Calculated properties

Pb4Te2SeS [P2/m]
functional: r2SCAN+SOC
SOC-induced valence-band spin splitting: 0.00 meV
valence-band spin-splitting coefficient α: 0.00 eV Å
conduction-electron spin splitting: 0.00 meV
spin-splitting coefficient α for conduction electrons: 0.00 eV Å

Au3La3Y2 [No. 71]
functional: r2SCAN
bandwidth of hyperbolic dispersion: 0.00 eV
average interband contribution to Im(ε) in the 800–2500 nm range: 37